Calculated properties

Q: What does DFT-r2SCAN give for LiSrAs (Pnma)?
A: The VRH shear modulus G is 29.39 GPa, the polycrystalline Young's modulus (Hill) is 71.50 GPa, the ν_VRH is 0.216, the isotropic aggregate VP is 4.490 km s⁻¹, the polycrystalline shear wave velocity is 2.702 km s⁻¹ and the ΘD (elastic) is 311.5 K.

Task: estimate the v2-sregTM result for a Se-for-P substitution (next to 3 Ca and 4 Zn) in Ca2Zn2P3 (P-1, no. 2) (1 of 12 replaced).
Answer: computed largest Eg near the Fermi energy 0.492 eV and computed energy gap between occupied and unoccupied states 0.000 eV

Q: What does DFT-r2SCAN give for a Pb-for-Ti substitution in TiAu4 (C2/m, no. 12) (1 of 6 replaced)?
A: The electronic density of states near the Fermi level (within about 0.4 eV) is 0.486 states/eV per atom.

Task: estimate the DFT-r2SCAN result for an As-for-Se substitution (next to 1 Bi and 3 In) in In2BiSe4 (Imma, no. 74) (1 of 16 replaced).
Answer: electronic density of states near the Fermi level (within about 0.4 eV) 0.211 states/eV per atom